## InGaZnO$_{4}$ in a low-density amorphous state at 5.24 g/cm³, O atom (bonded to 3 In; 2.73 Å from the defect) at interstitial H (charge -1; as H on metal; nearest metals Ga at 1.6 Å, Zn at 2.4 Å, Zn at 2.4 Å, Zn at 2.8 Å and In at 3.0 Å)
HSE06 on r²SCAN geometries results
remark: such values missed their lab check; a learned potential made the glass; usually not the lowest form at this charge
electric quadrupole coupling constant C_Q of the O-17 nucleus: 2.74 MHz